First-principles data

Calculations on the (110) surface of PbSn4Se5 (space group I4/mmm) (9.0 Å film) with HSE03 yield a calculated Eg (direct) of 0.615 eV.

With HSE06@PBE, we obtain for a (111) thin film of rubidium sulphide (around 9 Å in thickness) a calculated Eg (direct) of 2.760 eV.